Crystal & Case & Method & Result \\
\hline
wurtzite Al0.75Sc0.25N with Zn on 12.5% of the cation sites and compensating vacancies on 4.17% of the N sites & stress-free, one quasi-random Al30Sc12Zn6N46 cell, uniform polarization reversal through the layered hexagonal structure & GGA-PBEsol & Psp (half the switching charge along c) 100.4 μC/cm² \\
wurtzite Al0.75Sc0.25N with Mg on 4.17% of the cation sites and O on 4.17% of the anion sites & stress-free, one quasi-random Al34Sc12Mg2N46O2 cell, uniform polarization reversal through the layered hexagonal structure & LDA & Psp (half the switching charge along c) 113.6 μC/cm² \\
wurtzite Al0.75Sc0.25N with Ga on 8.33% of the cation sites & (0001) film at 0% biaxial strain, one quasi-random Al32Sc12Ga4N48 cell, uniform polarization reversal through the layered hexagonal structure & r²SCAN & Psp (half the switching charge along c) 118.4 μC/cm² \\
Zn/O co-substituted wurtzite GaN (4.17% of cation sites Zn, 4.17% of anion sites O) & zero stress, single Ga46Zn2N46O2 SQS, homogeneous polarization switching via the nonpolar h-BN-like phase & r²SCAN & Psp (half the switching charge along c) 131.3 μC/cm² \\
wurtzite Al0.83Sc0.17N with Ga on 16.7% of the cation sites & stress-free, one quasi-random Al32Sc8Ga8N48 cell, uniform polarization reversal through the layered hexagonal structure & r²SCAN & Psp (half the switching charge along c) 124.8 μC/cm² \\
Mg/O co-substituted wurtzite Al0.67Sc0.33N (4.17% of cation sites Mg, 4.17% of anion sites O) & zero stress, single Al30Sc16Mg2N46O2 SQS, homogeneous polarization switching via the nonpolar h-BN-like phase & GGA-PBEsol & Psp (half the switching charge along c) 101.4 μC/cm² \\
wurtzite GaN with Y on 8.33% of the cation sites & (0001) film at 0% biaxial strain, one quasi-random Ga44Y4N48 cell, uniform polarization reversal through the layered hexagonal structure & r²SCAN & Psp (half the switching charge along c) 126.6 μC/cm² \\
wurtzite GaN with oxygen substituted on 6.25% of anion sites and a compensating cation-vacancy concentration of 2.08% of cation sites & free of stress, Ga47N45O3 per cell, coherent 180° polarization switching through the hexagonal layered form & r²SCAN & Psp (half the switching charge along c) 129.3 μC/cm² \\
Mg/O co-substituted wurtzite GaN (2.08% of cation sites Mg, 2.08% of anion sites O) & zero stress, single Ga47MgN47O SQS, homogeneous polarization switching via the nonpolar h-BN-like phase & GGA-PBEsol & Psp (half the switching charge along c) 132.1 μC/cm² \\
wurtzite AlN with Sc on 33.3% of the cation sites, with the dopants filling whole columns along c & stress-free, Al32Sc16N48 cell, uniform polarization reversal through the layered hexagonal structure & r²SCAN & Psp (half the switching charge along c) 111.3 μC/cm² \\
wurtzite GaN with Sc on 33.3% of the cation sites & (0001) film at -2% biaxial strain, one quasi-random Ga32Sc16N48 cell, uniform polarization reversal through the layered hexagonal structure & r2SCAN+rVV10 & Psp (half the switching charge along c) 126.7 μC/cm²; mean displacement of the anion sublattice relative to the cation sublattice 1.297 angstrom; mean effective charge of an anion over its switching displacement -2.92 e \\
wurtzite AlN doped with 33.3% Gd on the cation sites & (0001) film with εxx = εyy = -1% in the film plane, one Al32Gd16N48 SQS supercell, all dipoles reversed together via the layered hexagonal structure & LDA & Psp (half the switching charge along c) 114.6 μC/cm² \\